First-principles data

According to DFT (r2SCAN), V3Cr (110) (P4/mmm) (6.2 Å film) has a density of states N(E) averaged over approximately EF ± 0.2 eV of 1.433 states/eV per atom.
At the r2SCAN+SOC level, Mg2Rh2Si (100) (P4/mbm) (9.1 Å film) shows a density of states N(E) averaged over approximately EF ± 0.2 eV of 0.515 states/eV per atom.
At the hybrid DFT (HSE06) level, the (100) surface of Ag8Al3 (C2/m) (8.8 Å film) shows a density of states N(E) averaged over approximately EF ± 0.2 eV of 0.260 states/eV per atom.
According to DFT (r2SCAN), a (101) film of Ti4PtZn (about 9 Å thick, with Mn for the outermost Ti) (remark: doubtful) has a density of states N(E) averaged over approximately EF ± 0.2 eV of 0.683 states/eV per atom, a spin polarization near the Fermi level of 9.38 % and a largest on-site spin moment of 4.166 μ_B.
At the hybrid DFT (HSE06) level, PtPd4Cu4 (001) (I4/mmm) (5.6 Å film) shows a density of states N(E) averaged over approximately EF ± 0.2 eV of 0.285 states/eV per atom.
According to DFT (r2SCAN), NiTi (P21/m) has a density of states N(E) averaged over approximately EF ± 0.2 eV of 0.502 states/eV per atom and a mean Fermi speed of 2.706 10⁵ m/s.
According to vdW-DF3-opt1, WRu2Zn (110) (Fm-3m) (4.3 Å film) has a density of states N(E) averaged over approximately EF ± 0.2 eV of 0.898 states/eV per atom.
At the HSEsol level, SrFeB (100) (P4/nmm) (7.4 Å film) shows a density of states N(E) averaged over approximately EF ± 0.2 eV of 0.359 states/eV per atom, a spin polarization near the Fermi level of 24.47 % and a largest on-site spin moment of 2.337 μ_B.
According to r2SCAN-L, ZrAuGa (11-20) (P-6m2) (8.7 Å film) has a density of states N(E) averaged over approximately EF ± 0.2 eV of 0.775 states/eV per atom.
According to DFT (r2SCAN), YScAs (100) (P4/nmm) (8.1 Å film) has a density of states N(E) averaged over approximately EF ± 0.2 eV of 1.026 states/eV per atom.
At the r2SCAN+SOC level, PdAu2Al6 (100) (Immm) (6.3 Å film) (remark: doubtful) shows a density of states N(E) averaged over approximately EF ± 0.2 eV of 0.348 states/eV per atom.
According to DFT (r2SCAN), Rh7Pt2 (0001) (P-31m) (13.2 Å film) has a density of states N(E) averaged over approximately EF ± 0.2 eV of 1.518 states/eV per atom.